Within HSE06, ordered ZnGe0.5Si0.5As2 (I-4, no. 82) is found to have a theoretical minimum direct energy gap of 1.59 eV.

Cs4ZnP2 (R-3m) was studied in HSE06, where its theoretical minimum direct energy gap equals 1.95 eV.

Within HSE06, scheelite SmVO4 (remark: 4f levels left out) is found to have a theoretical minimum direct energy gap of 4.55 eV.

LiHf2N3 (Cmcm, no. 63) was studied in HSE06, where its theoretical minimum direct energy gap equals 1.56 eV and its theoretical density equals 8.34 g/cc.